Calculated properties

Task: estimate the BEEF-vdW result for a V_Zn^{0} center (site 5 of 5) in MgZn5S5Se [P3m1] (36-atom cell) (remark: doubtful: the moment doesn't fit the electron count, so bands are partly filled on this k-mesh).
Answer: net spin moment of the cell 1.5 μB and largest spin moment on one atom 0.204 μB

Task: estimate the r²SCAN result for an O_i^{0} center in MnCr2Se4 [Fd-3m] (28-atom cell).
Answer: net spin moment of the cell 44 μB and largest spin moment on one atom 4.337 μB

Task: estimate the HSE result for a Pd_Nb center in fergusonite lanthanum niobate (1 in 4).
Answer: net spin moment of the cell 1 μB and largest spin moment on one atom 0.326 μB

Task: estimate the r²SCAN result for a neutral P-on-In antisite (site 2 of 3) in In3GaP4 [I212121] (32-atom cell) (remark: doubtful).
Answer: net spin moment of the cell 0.221 μB and largest spin moment on one atom 0.027 μB

Q: What does r²SCAN give for a Mg_Mn center in Ba3Mn2WO9 [P-3m1] (1 in 4)?
A: The net spin moment of the cell is 11 μB and the largest spin moment on one atom is 3.794 μB.

Task: estimate the optB88-vdW result for Cl substituting for Se in K2AgVSe4 [Fddd] (1 in 16).
Answer: net spin moment of the cell 1 μB and largest spin moment on one atom 0.986 μB

Task: estimate the GGA-PBEsol result for a La_Sr center in cubic perovskite strontium metasilicate (1 in 8) (remark: doubtful).
Answer: net spin moment of the cell 0.406 μB and largest spin moment on one atom 0.023 μB

Task: estimate the r²SCAN result for a Cu_i^{0} center in CaInAlF6 [P312] (27-atom cell).
Answer: net spin moment of the cell 1 μB and largest spin moment on one atom 0.168 μB

Q: What does r²SCAN give for a Ni_Si center in Si2CN4 [Aea2] (12.5% Ni)?
A: The net spin moment of the cell is 4 μB and the largest spin moment on one atom is 1.856 μB.

Q: What does LDA give for a C_O center (4-fold site) in Zr3GeO8 [I-42m] (1 in 16)?
A: The net spin moment of the cell is 2 μB and the largest spin moment on one atom is 0.715 μB.

Task: estimate the r²SCAN result for an Ag_In center in hexagonal gadolinium indate (1 in 6).
Answer: net spin moment of the cell 42 μB and largest spin moment on one atom 6.926 μB

Q: What does r²SCAN give for a neutral Ar interstitial in Ba2CuSi2O7 [C2/c] (24-atom cell) (remark: doubtful: two programs disagree under PBEsol)?
A: The net spin moment of the cell is 2 μB and the largest spin moment on one atom is 0.673 μB.

Q: What does GGA-PBEsol give for a Ni_Pd^{0} center in Pd2NiZn [Fm-3m] (32-atom cell)?
A: The net spin moment of the cell is 4.623 μB and the largest spin moment on one atom is 0.483 μB.

Q: What does r2SCAN+D4 give for a V_C^{0} center in AgNCO [R-3] (24-atom cell)?
A: The net spin moment of the cell is 2 μB and the largest spin moment on one atom is 0.510 μB.

Task: estimate the MS0 result for a Nb_Sn center in wurtz-stannite Ag2CdSnS4 (1 in 4).
Answer: net spin moment of the cell 0.964 μB and largest spin moment on one atom 0.678 μB

Q: What does r²SCAN give for a neutral Na vacancy (site 1 of 2) in Na3BS3 [C2/c] (28-atom cell)?
A: The net spin moment of the cell is 1 μB and the largest spin moment on one atom is 0.092 μB.

Task: estimate the OFR2 result for a Hf_Sc center in ScSi2TaO8 [I-4] (1 in 4).
Answer: net spin moment of the cell 0.998 μB and largest spin moment on one atom 0.194 μB

Task: estimate the r²SCAN result for a V_O^{0} center (site 2 of 4) in sodium lanthanum titanate [Pmn21] (40-atom cell) (remark: doubtful: the moment doesn't fit the electron count, so bands are partly filled on this k-mesh).
Answer: net spin moment of the cell 1.602 μB and largest spin moment on one atom 0.109 μB

Task: estimate the mBJ result for Co substituting for Si in hexagonal diamond Si [P63/mmc] (1 in 36) (remark: doubtful).
Answer: net spin moment of the cell 0.500 μB and largest spin moment on one atom 0.536 μB

Task: estimate the GGA-PBEsol result for an Au_Zr center in reidite (zirconium silicate) (25% Au).
Answer: net spin moment of the cell 1 μB and largest spin moment on one atom 0.373 μB

Task: estimate the r²SCAN result for a H_i^{0} center in MgCdZnSe3 [Imm2] (30-atom cell).
Answer: net spin moment of the cell 1 μB and largest spin moment on one atom 0.260 μB

Task: estimate the r2SCAN+rVV10 result for a Ga_Mg center (site 2 of 2) in Mg2ZnWO6 [R3] (1 in 8).
Answer: net spin moment of the cell 1 μB and largest spin moment on one atom 0.163 μB

Q: What does AM05 give for a La_Hf center (site 1 of 2) in Hf2GeSiO8 [C2] (1 in 4)?
A: The net spin moment of the cell is 0.989 μB and the largest spin moment on one atom is 0.184 μB.

Task: estimate the r²SCAN result for an Au_Mo center (site 1 of 2) in beta-magnesium molybdate [C2/m] (1 in 4).
Answer: net spin moment of the cell 3 μB and largest spin moment on one atom 0.750 μB

Task: estimate the r2SCAN+rVV10 result for a neutral N-on-S antisite in PbC2N2S2 [C2/c] (28-atom cell).
Answer: net spin moment of the cell 1 μB and largest spin moment on one atom 0.271 μB

Task: estimate the r²SCAN result for a S_O center in NiPtO3 [R-3] (1 in 24) (remark: not the ground state).
Answer: net spin moment of the cell 16 μB and largest spin moment on one atom 1.643 μB

Q: What does GGA-PBEsol give for a Pb_Ge center in nickel germanate [Fd-3m] (1 in 4)?
A: The net spin moment of the cell is 15.91 μB and the largest spin moment on one atom is 1.539 μB.

Task: estimate the N12 result for a P_Ga^{0} center (next to 3 As and 1 P) in Ga3PAsSb [P3m1] (36-atom cell) (remark: doubtful).
Answer: net spin moment of the cell 0.116 μB and largest spin moment on one atom 0.013 μB

Q: What does GGA-PBEsol give for a Ba_Lu center in lutetium fluoride [Pm-3m] (1 in 8) (remark: doubtful)?
A: The net spin moment of the cell is 0.979 μB.

Task: estimate the r²SCAN result for a Na_Sn center in rutile tin dioxide (12.5% Na).
Answer: net spin moment of the cell 3 μB and largest spin moment on one atom 0.514 μB

Task: estimate the r2SCAN+rVV10 result for a W_Sn center in chalcopyrite cadmium tin phosphide [I-42d] (1 in 8).
Answer: net spin moment of the cell 2 μB and largest spin moment on one atom 0.980 μB

Q: What does r2SCAN+rVV10 give for a neutral O interstitial in SrCoO6At [P312] (27-atom cell)?
A: The net spin moment of the cell is 2 μB and the largest spin moment on one atom is 1.324 μB.